DFT results

Calculations on MgZnO2 in P-4m2 (-1.2% biaxial strain in the (001) plane) with rigid-ion Morse (force field) yield an average volume per atom of 11.8 A^3/atom.

With rev-vdW-DF2, we obtain for rock-salt HfC in Fm-3m (remark: without LO-TO splitting) a highest optical phonon frequency at Γ of 429 cm⁻¹.

Calculations on LuScTa2O8 in Cm (-3% uniaxial strain along [100]) with r²SCAN yield a strain energy of 8.388 meV per atom and a uniaxial stress (+ tensile, − compressive) of -6.011 GPa.

Calculations on SrFCl in P4/nmm (on the lattice of BaFCl) with HSE06@PBE yield a calculated min. direct gap of 6.358 eV.

With GGA-PBE, we obtain for ordered Si0.75Sn0.25 in P-4m2 (+0.8% biaxial strain in the (001) plane) a lowest zone-center optical phonon frequency (negative if imaginary) of 99.38 cm⁻¹.

Calculations on Ba2NbZrO6 in P4/mmm with MACE-MPA-0 (machine-learned potential) yield an average volume per atom of 14.9 A^3/atom.

With PBE+D3(BJ), we obtain for Hf2ZrSnS8 in P2/m an average volume per atom of 21.9 A^3/atom.

With PBE0@PBE, we obtain for a two-dimensional crystal of PbZnTe2 (+0.5% biaxial strain in its plane) a valence band maximum below the vacuum level of 6.14 eV.

With GGA-PBEsol, we obtain for Cr3Si in Fm-3m a lowest zone-center optical phonon frequency (negative if imaginary) of 187.1 cm⁻¹.

Calculations on Be5S4Se in I-4m2 with DFT-LDA (remark: doubtful; without LO-TO splitting) yield a highest optical phonon frequency at Γ of 690 cm⁻¹.

With GGA-PBE, we obtain for W4Hf3Si5 in Cm an average volume per atom of 16.8 A^3/atom.

Calculations on AlInGa2O6 in Cm (on the lattice of ScInGa2O6) with GGA-PBEsol yield a mean nearest-neighbour distance of 1.921 angstrom and a mean Al-site bond distance (CN = 6) of 2.011 angstrom.